Calculated properties

We ran r2SCAN on ZnCdGeSiO6 (space group Pc) and found that its avg. distance from Zn to its 4 NNs is 2.111 Å and its avg. distance from Cd to its 4 NNs is 2.238 Å.

When MgCdZn2S4 (space group P3m1) is calculated with PET-MAD-S 1.6 (machine-learned potential), the polycrystalline shear modulus in the Voigt-Reuss-Hill approximation is 23.10 GPa, the modulus of elasticity (Hill average) is 61.97 GPa, the c11 is 95.76 GPa, the c12 is 50.34 GPa, the c13 is 43.98 GPa and the c33 is 118.8 GPa.